Calculated properties

PET-MAD-S 1.6 (machine-learned potential) gives Li2InAl in Fm-3m a formation energy of -0.20 eV/atom.